We ran r²SCAN+D3(BJ) on an As substitutional on S ($\mathrm{As_{S}}$) (site 3 of 5) in NbW$_{3}$S$_{5}$Te$_{3}$ [P3m1] (1 out of 15) and found that its substitution energy E$_{sub}$ is 1.59 eV.

We ran r²SCAN+D3(BJ) on Sr substituting for Rb in Cs2RbAlCl6 [Fm-3m] (1 in 4) and found that its substitution energy E$_{sub}$ is 1.14 eV.